First-principles data

Ca$_3$Pd$_2$Ga$_9$ (Immm); r2SCAN; ratio of absorption cross-section to particle volume for a small sphere suspended in water at wavelengths of 400 to 700 nm 13 μm²/μm³; ratio of absorption cross-section to particle volume for a small sphere suspended in water at wavelengths of 700 to 1350 nm 3.9 μm²/μm³
Sr2Pt4Ga3P (P-4m2); r2SCAN; ratio of absorption cross-section to particle volume for a small sphere suspended in water at wavelengths of 400 to 700 nm 24 μm²/μm³; ratio of absorption cross-section to particle volume for a small sphere suspended in water at wavelengths of 700 to 1350 nm 4.6 μm²/μm³
Sc$_3$Ni$_8$In (R3m); r2SCAN; ratio of absorption cross-section to particle volume for a small sphere suspended in water at wavelengths of 400 to 700 nm 17 μm²/μm³; ratio of absorption cross-section to particle volume for a small sphere suspended in water at wavelengths of 700 to 1350 nm 3.7 μm²/μm³
La$_3$Pt$_4$Ge$_2$ (C2/m); r2SCAN; ratio of absorption cross-section to particle volume for a small sphere suspended in water at wavelengths of 400 to 700 nm 19 μm²/μm³; ratio of absorption cross-section to particle volume for a small sphere suspended in water at wavelengths of 700 to 1350 nm 5.8 μm²/μm³